Simulation summary

a-Co4Zr by r2SCAN (remark: a learned potential made the glass) -> density ρ 8.307 g/cm^3, average atomic coordination 12.5, average bond length 2.655 Å, formation energy per atom (E_form) -0.0304 eV per atom